Simulation summary

Within RPBE molecular dynamics, one impact of a neutral 5 eV O atom on clean monoclinic HfO₂(-111) surface (incident along the normal, aimed at a point 0.1 Å from the highest Hf atom, on a line that passes 1.69 Å from O at the top and 0.10 Å from Hf 0.9 Å below the top, slab at 0 K) (remark: not checked against measurements; one trajectory, not a mean) is found to have a number of the slab's bonds left broken of 0.00.
Within r2SCAN molecular dynamics, one impact of a neutral 8 eV He atom on bare W(100) surface (incident along the normal, on a line that passes 1.16 Å from W at the top and 1.63 Å from W at the top, slab at 0 K) (remark: not checked against measurements; one trajectory, not a mean) is found to have a number of the slab's bonds left broken of 0.00.
Within r2SCAN molecular dynamics, one impact of a neutral 6.8 eV Xe atom on bare Pt(111) surface (impact at 30° to the surface normal on a slab at 0 K, incoming line at perpendicular distances of 0.92 and 1.86 Å from two uppermost Pt atoms) (remark: not checked against measurements; one trajectory, not a mean) is found to have a number of the slab's bonds left broken of 0.00.